r2SCAN+rVV10, from the optical spectrum run on Ba1 In2 Mg2 (I4/mmm) finished: intraband plasma frequency = 4.63 eV
PBEsol, from the optical spectrum run on MoNiP8 (P-31c), wavelength: 633, thickness: 10 finished: intraband plasma frequency = 1.61 eV
r2SCAN+rVV10, from the optical spectrum run on C1 Lu2 O2 Pt1 (Immm) finished: intraband plasma frequency = 4.79 eV
r2SCAN+rVV10, from the optical spectrum run on Sb1 Zr3 (Pm-3n) finished: intraband plasma frequency = 4.16 eV
r2SCAN+rVV10, from the optical spectrum run on Bi4 Hg3 Na2 Pb1 (P4/mmm) finished: intraband plasma frequency = 7.73 eV
r2SCAN, from the optical spectrum run on BaCdSb2 (I4/mmm) finished: intraband plasma frequency = 3.31 eV
PBEsol, from the optical spectrum run on Mg2B (Pnma), wavelength: 250, thickness: 10 finished: intraband plasma frequency = 5.40 eV
r2SCAN+rVV10, from the optical spectrum run on LuB2C2 (P4/mbm) finished: intraband plasma frequency = 5.33 eV